crystal & symmetry & case & functional & remark & result \\
\hline
4H-SiC & - & Cl$_{C}$-Mg$_{Si}$ pair, 4H polytype, charge 0, spin 1/2, on the hexagonal site of C and the quasi-cubic site of Si, about C1 symmetry, nucleus: Cl with 3 Si at 2.21 to 2.47 Å and 1 Mg at 2.32 Å, part of the defect, 2.47 Å from the atom with the most spin & DD-PBE0 on HSE06 geometries & - & integrated spin magnetization in the atom's Voronoi volume 0.021 electrons \\
zircon (ZrSiO$_4$) & - & Al$_{Si}$, charge 0, spin 1/2, about Cs symmetry, nucleus: Zr with 8 O at 2.07 to 2.30 Å, 2.22 Å from the atom with the most spin & r²SCAN on HSE06 geometries & a lower, rearranged state exists & integrated spin magnetization in the atom's Voronoi volume -0.012 electrons \\
baddeleyite-type HfO$_2$ & - & Sn$_{Hf}$-W$_{Hf}$ pair, charge 0, spin 1, about C1 symmetry, nucleus: Hf with 7 O at 2.05 to 2.24 Å, 3.56 Å from the atom with the most spin, mean of 2 alike & r²SCAN on HSE06 geometries & - & integrated spin magnetization in the atom's Voronoi volume 0.004 electrons \\
hafnon (HfSiO$_4$) & - & La$_{Hf}$-Ti$_{Hf}$ pair, charge +1, spin 1, about C1 symmetry, nucleus: Ti with 7 O at 1.91 to 2.10 Å, part of the defect, 3.03 Å from the atom with the most spin & PBEsol on HSE06 geometries & - & integrated spin magnetization in the atom's Voronoi volume -0.003 electrons \\
ZrHfO$_4$ & Pc, no. 7 & Mg$_{Hf}$-Ta$_{Hf}$ pair, polar orthorhombic phase, Hf and Zr in alternate (001) planes, charge 0, spin 1/2, about C1 symmetry, nucleus: Hf with 7 O at 2.02 to 2.27 Å, 2.27 Å from the atom with the most spin & DD-PBE0 on HSE06 geometries & - & integrated spin magnetization in the atom's Voronoi volume -0.011 electrons \\
theta-Al2O3 & C2/m & Hf on Al's site next to Si on Al's site, charge -1, spin 1/2, on the Al site with 4 O at a mean 1.77 Å and the Al site with 6 O at a mean 1.93 Å, about Cs symmetry, nucleus: Si with 4 O at 1.68 to 2.11 Å, part of the defect, 2.63 Å from the atom with the most spin & r²SCAN on HSE06 geometries & - & integrated spin magnetization in the atom's Voronoi volume 0.013 electrons \\
zinc-blende GaAs & F-43m & Ga on As's site next to O on As's site, charge 0, spin 1/2, about C1 symmetry, nucleus: Ga with 4 Ga at 2.37 to 2.50 Å, part of the defect and with the most spin & HSE06 hybrid DFT & - & integrated spin magnetization in the atom's Voronoi volume 0.245 electrons; s contribution to the site's PAW-sphere spin magnetisation 0.001 electrons; net p-electron spin within the atom's projector augmented-wave sphere 0.203 electrons; d-projected spin magnetization within the atom's PAW sphere 0.014 electrons \\
MgO & Fm-3m & Co on Mg's site, charge +2, spin 1/2, about D3d symmetry, nucleus: Co with 6 O at 1.92 Å, part of the defect and with the most spin & PBEsol on HSE06 geometries & a mean over unlike nuclei or directions; another electronic state than HSE06's & integrated spin magnetization in the atom's Voronoi volume 0.805 electrons \\
A-type La$_2$O$_3$ & - & Ge$_{La}$-Si$_{La}$ pair, charge -1, spin 1/2, about C1 symmetry, nucleus: La with 7 O at 2.39 to 2.88 Å, 3.48 Å from the atom with the most spin & DD-PBE0 on HSE06 geometries & this charge is never the stable one & integrated spin magnetization in the atom's Voronoi volume 0.079 electrons \\
BN & F-43m & Mg on B's site next to a vacancy of N, charge +1, spin 1/2, about C3v symmetry, nucleus: B with 4 N at 1.55 to 1.57 Å, 2.56 Å from the atom with the most spin, mean of 3 alike & HSE06 hybrid DFT & - & integrated spin magnetization in the atom's Voronoi volume 0.003 electrons; net p-electron spin within the atom's projector augmented-wave sphere 0.001 electrons \\
zinc-blende GaP & F-43m & Si on Ga's site next to interstitial H, charge +1, spin 1/2, about C3v symmetry, nucleus: Ga with 4 P at 2.34 to 2.37 Å, 6.49 Å from the atom with the most spin, mean of 3 alike & r²SCAN on HSE06 geometries & this charge is never the stable one & integrated spin magnetization in the atom's Voronoi volume 0.013 electrons \\
diamond-cubic Ge & Fd-3m & Ga on Ge's site next to S on Ge's site, at the measured lattice, charge 0, spin 1/2, about C3v symmetry, nucleus: Ga with 3 Ge at 2.43 Å and 1 S at 2.52 Å, part of the defect, 4.03 Å from the atom with the most spin & DD-PBE0 on HSE06 geometries & the cell is far too small for this state; sensitive to the k-mesh & integrated spin magnetization in the atom's Voronoi volume 0.012 electrons \\